Crystal; Symmetry; Case; Method; Calculated bandgap energy [eV]; measured
tetragonal Cu2InAlTe4; I-4; -; PBEsol; 0.53; -
monoclinic W3MoS4Se4; Pm; +1.5% uniaxial strain along [010]; LDA; 0.65; -
rock-salt PbTe; -; -1.2% uniaxial strain along [001]; PBE0@PBE; 1.53; unstrained PbTe (cubic, Fm-3m): band gap = 0.31 eV (298 K)
trigonal InGaAsSb; P3m1; +1.6% biaxial strain in the (10-10) plane; RPBE; 0.00; -
orthorhombic HfTi3O8; C222; -3% biaxial strain in the (001) plane; GFN1-xTB (tight binding); 1.52; -
orthorhombic ClF3; Cmc21; -; GW (G0W0 from PBE); 6.17; -
PX-phase PbTiO3; -; -0.75% biaxial strain in the (110) plane; PBE0; 4.44; -
clinoenstatite (MgSiO3); P21/c; -; HSE06@PBE; 6.50; MgSiO3 (enstatite, Pbca): band gap = 8.8 eV (300 K, normal-incidence specular reflectance)